Calculated properties

## monoclinic Au₂Ag₂Ga in C2/c
HSEsol results
average volume per atom: 17 Å³/atom

## orthorhombic BaSrMg₂In₆ in C222
BLYP results
average volume per atom: 32 Å³/atom

## hexagonal Ti₃Ir₂NiSi₃ in P-62m
r2SCAN meta-GGA results
average volume per atom: 14 Å³/atom

## orthorhombic Ag₂CdGeS₂Se₂ in Fmm2
PET-OMat-S (machine-learned potential) results
average volume per atom: 25 Å³/atom

## tetragonal UFe₂Si₂ in I4/mmm
DFT (PBEsol) results
average volume per atom: 14 Å³/atom

## orthorhombic Co₃PdZr₂Si₄ in C222
DFT (PBEsol) results
average volume per atom: 14 Å³/atom

## monoclinic Pd₆CuAg₃Sb₂ in Cm
HSE06 hybrid DFT results
remark: doubtful: it relaxed to a cell whose proportions differ from the given one's by over 8%
average volume per atom: 16 Å³/atom

## Ir2Pd3 in R-3m
SevenNet-l3i5 (machine-learned potential) results
average volume per atom: 15 Å³/atom